Computed values

Calculations on Ca2In2S5 [P-3m1] (temperature: 300) with Boltzmann equation in PET-MAD, on a structure that the potential relaxed and DFT didn't yield an orientationally averaged κph at T = 300 K from the BTE with MLIP force constants of 7.80 W/(m K), a largest principal value of the lattice thermal conductivity tensor at 300 K (machine learning interatomic potential, phonon BTE) of 11.17 W/(m K), a lowest directional lattice thermal conductivity at 300 K from the Boltzmann transport equation with a machine-learning interatomic potential of 1.08 W/(m K), a ratio of largest to smallest principal lattice thermal conductivity at 300 K from the phonon Boltzmann equation with a machine-learnt potential of 10.36, an orientation-averaged phonon thermal conductivity at 300 K excluding phonon-isotope scattering (BTE with MLIP force constants) of 7.87 W/(m K) and a mean relative phonon linewidth at 300 K (BTE, machine-learning potential) of 1.23 %. Calculations on rhombohedral Sn₂Te₃ [R3̄m] (temperature: 300) with Boltzmann equation in PET-MAD, on a structure that the potential relaxed and DFT didn't (remark: without scattering by electrons; metallic, and in good metals electrons carry most of the heat; the lattice part leaves out scattering by electrons, so may be too high) yield an orientationally averaged κph at T = 300 K from the BTE with MLIP force constants of 2.88 W/(m K), a largest principal value of the lattice thermal conductivity tensor at 300 K (machine learning interatomic potential, phonon BTE) of 3.99 W/(m K), a lowest directional lattice thermal conductivity at 300 K from the Boltzmann transport equation with a machine-learning interatomic potential of 0.65 W/(m K), a ratio of largest to smallest principal lattice thermal conductivity at 300 K from the phonon Boltzmann equation with a machine-learnt potential of 6.14, an orientation-averaged phonon thermal conductivity at 300 K excluding phonon-isotope scattering (BTE with MLIP force constants) of 2.92 W/(m K) and a phonon thermal conductivity along a at 300 K from the BTE with MLIP force constants of 3.99 W/(m K). With Boltzmann equation in PET-MAD, on a structure that the potential relaxed and DFT didn't, we obtain for orthorhombic BaLuYO₄ [Pnma] (temperature: 300) an orientationally averaged κph at T = 300 K from the BTE with MLIP force constants of 5.35 W/(m K), a largest principal value of the lattice thermal conductivity tensor at 300 K (machine learning interatomic potential, phonon BTE) of 8.83 W/(m K), a lowest directional lattice thermal conductivity at 300 K from the Boltzmann transport equation with a machine-learning interatomic potential of 3.37 W/(m K), a ratio of largest to smallest principal lattice thermal conductivity at 300 K from the phonon Boltzmann equation with a machine-learnt potential of 2.62, an orientation-averaged phonon thermal conductivity at 300 K excluding phonon-isotope scattering (BTE with MLIP force constants) of 5.36 W/(m K) and a mean relative phonon linewidth at 300 K (BTE, machine-learning potential) of 2.18 %. With Boltzmann equation in PET-MAD, on a structure that the potential relaxed and DFT didn't, we obtain for monoclinic Cs₂GeS₃ [C2/m] (temperature: 300) an orientationally averaged κph at T = 300 K from the BTE with MLIP force constants of 0.50 W/(m K), a largest principal value of the lattice thermal conductivity tensor at 300 K (machine learning interatomic potential, phonon BTE) of 0.62 W/(m K), a lowest directional lattice thermal conductivity at 300 K from the Boltzmann transport equation with a machine-learning interatomic potential of 0.38 W/(m K), a ratio of largest to smallest principal lattice thermal conductivity at 300 K from the phonon Boltzmann equation with a machine-learnt potential of 1.65, an orientation-averaged phonon thermal conductivity at 300 K excluding phonon-isotope scattering (BTE with MLIP force constants) of 0.50 W/(m K) and a mean relative phonon linewidth at 300 K (BTE, machine-learning potential) of 7.40 %.